- Ni2Pd2PtFe3 in No. 38, (010)-plane biaxial strain: -0.5%: PBEsol longest Fe bond length in the first coordination shell 2.722 Å
- orthorhombic FeBiO3: r2SCAN (remark: not the ground state) longest Fe bond length in the first coordination shell 2.051 Å